Calculated properties

Within PBE+D3(BJ), an isolated sheet of ZrS$_2$ [P6$_3$mc] (1L) is found to have a calculated E$_{gap}$ of 1.09 eV. As measured, bulk ZrS2 (phase not stated) has a band gap of 1.68 eV (single crystal, 298 K, indirect, E perpendicular to c, optical transmission).
An isolated sheet of Bi$_4$O$_4$Cl$_3$Br [Amm2] (1L) was studied in PBE+D3(BJ), where its calculated E$_{gap}$ equals 2.64 eV.
Within PBEsol, a (1 1 0) slab of Rb$_2$KScH$_6$ [Fm$\bar{3}$m] (film 6.5 angstroms in thickness) is found to have a calculated E$_{gap}$ of 2.87 eV.
The (10-10) surface of HgTe [P3221] (6.9 Å film) was studied in HSE06@PBE, where its calculated E$_{gap}$ equals 1.22 eV. Measurements on bulk HgTe (phase not stated) find a band gap of 0.0 eV (zero-gap material).
ScF$_3$ [R$\bar{3}$c] was studied in HSEsol, where its calculated E$_{gap}$ equals 8.80 eV.
Within HSE06, B$_2$AsSb [R3m] is found to have a calculated E$_{gap}$ of 1.28 eV.
An isolated sheet of InGaS$_2$ [R3m] (3-layer stack) was studied in LDA, where its calculated E$_{gap}$ equals 1.01 eV.
Within HSE06@PBE, a (10$\bar{1}$0) slab of wurtzite CdSe (film 7.5 angstroms in thickness) is found to have a calculated E$_{gap}$ of 2.12 eV. When bulk CdSe (P63mc) is measured, the band gap is 1.74 eV (300 K).
Within HSE06@PBE, spinel CdIn2O4 [Fd-3m] is found to have a calculated E$_{gap}$ of 2.28 eV.
A (1 1 0) slab of zincblende CdS (film 12.6 angstroms in thickness) was studied in vdW-DF-cx, where its calculated E$_{gap}$ equals 1.38 eV. As measured, bulk CdS (sphalerite, F-43m) has a band gap of 2.4 eV.
CsRbSnI$_6$ [F$\bar{4}$3m] was studied in HSE06, where its calculated E$_{gap}$ equals 0.70 eV.
Within PBE+D3, the (11-20) surface of InAlN2 [P3m1] (8.3 Å film) is found to have a calculated E$_{gap}$ of 1.06 eV. As measured, Al0.5In0.5N (alloy, wurtzite, P63mc) has an optical gap of 2.56 eV (film, sputtered on sapphire, degenerate n-type 10^20-10^21 cm-3, Burstein-Moss shifted).